{"formula": "SiMe2Cl2 adsorbed on bare Ru(0001)", "case": "coverage 0.99 per nm², intact", "xc": "rev-vdW-DF2", "remark": "at best metastable, as a reacted form is lower in r2SCAN+rVV10", "shortest bond from adsorbate Cl to surface Ru [Å]": 2.62}
{"formula": "SiMe2Cl2 adsorbed on bare RuAl(110)", "case": "coverage 1.00 per nm², intact", "xc": "r²SCAN+rVV10", "remark": "at best metastable, as a reacted form is lower in r2SCAN+rVV10", "shortest bond from adsorbate Cl to surface Ru [Å]": 2.61, "largest change in Si-Cl bond length on adsorption [Å]": 0.025}
{"formula": "Cl atom adsorbed on bare RuO2(110)", "case": "θ = 0.85 nm⁻²", "xc": "RPBE", "remark": "the slab's magnetism is unchecked", "shortest bond from adsorbate Cl to surface Ru [Å]": 2.32}